First-principles data

monoclinic ordered Cs0.5Rb0.5O (C2/c, #15); r²SCAN; hole mass (harmonic mean over directions) 4.262 m_e
Ca2PbBr6 (P-31m); vdW-DF3-opt2; energy of formation -1.96 eV per atom
orthorhombic MnFe3Al2 intermetallic (Cmmm, #65), at 8 GPa; GGA-PBEsol; volume 10.8 Å³ per atom
monoclinic lead mercury selenide (Pb5HgSe6) (C2/m, #12), +1.5% biaxial strain in the (001) plane; HSE; longest distance from Pb to its first shell of neighbours 3.245 Å; strain normal to the (001) plane -1.633 %
orthorhombic AlSeCl (Pmmn, #59), at 1.5 GPa; HSE06+D3; theoretical smallest direct gap 2.257 eV
Pb2MgWO6 (P21/c); GGA-PBEsol; onset of strong absorption (10 per μm) 2.944 eV; reflectance at 589 nm 25.32 %; refractive index at 589 nm 3.026; extinction coefficient at 589 nm 0.001; refractive index at 193 nm 2.083; extinction coefficient at 193 nm 1.740
monoclinic MgNa4Si2Se6 (C2, #5), -1% uniaxial strain along [100]; MS1; mean electron mass 0.77 electron masses
tetragonal CS2 (carbon disulfide) (P42/mnm, #136), at 1.5 GPa; MS2 (remark: doubtful); hole mass (harmonic mean over directions) 0.850 m_e
triclinic AlAgSiTe2Se2 (P1, #1); GGA-PBEsol; energy of formation -0.32 eV per atom
hexagonal rubidium potassium sodium phosphide (RbKNaP) (P63mc, #186); HSE; theoretical band gap 0.88 eV
orthorhombic lead tin niobium oxide (Pb2SnNb3O9) (Cmmm, #65); PET-OMAD-S (machine-learned potential); volume 13.2 Å³ per atom
orthorhombic PbSnGe4Si10 (Amm2, #38), +1.5% biaxial strain in the (010) plane, other dimensions held; GW (G₀W₀@r2SCAN); theoretical band gap 0.82 eV
tetragonal FeLuNO (P4/mmm, #123), spins up-down-up-down; GGA-PBEsol; density of states within about 0.4 eV of the Fermi level 0.681 states/eV per atom; largest spin moment on one atom 3.158 μB; energy relative to the parallel start 93.97 meV per Fe atom
trigonal sodium indium titanium fluoride (NaInTiF6) (P312, #149); GGA-PBEsol; lattice constant a 5.700 Å; lattice constant c 5.406 Å; density 3.272 g/cm³; mean distance to the nearest neighbour 2.022 Å
trigonal ordered GaP0.5As0.375Sb0.125 (P3m1, #156), -1% uniaxial strain along [11-20]; r²SCAN; volume 22.0 Å³ per atom
MgLa2CrO6 (R-3), +0.8% biaxial strain in the (0001) plane; WC; net moment 0.20 μB per atom
orthorhombic ordered Ga0.8Al0.2Sb0.4As0.6 (Imm2, #44); AK13; mean electron mass 0.08 electron masses
LiGeBiSe3 (P3m1); GAM; lowest optical phonon at the zone centre (negative if imaginary) 26.89 cm⁻¹; mean electronic relative permittivity 11.84; long-wavelength refractive index (mean over directions) 3.441
hexagonal Ru3Ta3GeSi2 (P-62m, #189); HSE; density of states within about 0.2 eV of the Fermi level 0.412 states/eV per atom
Co4PtPd4 (I4/mmm); GAM; density of states within about 0.2 eV of the Fermi level 0.865 states/eV per atom; spin polarisation near the Fermi level -58.45 %; largest spin moment on one atom 2.013 μB
orthorhombic Sm2YMn4Sn4 intermetallic (Immm, #71); r²SCAN; density of states within about 0.4 eV of the Fermi level 1.089 states/eV per atom; spin polarisation near the Fermi level 21.61 %; largest spin moment on one atom 5.397 μB
tetragonal VPd2Au intermetallic (P4/mmm, #123); r²SCAN; density of states within about 0.2 eV of the Fermi level 0.833 states/eV per atom; mean Fermi velocity 4.317 10⁵ m/s
Ac2HfN2S2 (I4/mmm), -1.5% uniaxial strain along [001]; HSE; volume 19.7 Å³ per atom
orthorhombic AuIn intermetallic (Pnma, #62), +1.2% uniaxial strain along [100]; r²SCAN; density of states within about 0.2 eV of the Fermi level 0.282 states/eV per atom; energy relative to the unstrained cell 0.628 meV/atom; uniaxial stress, positive in tension 0.690 GPa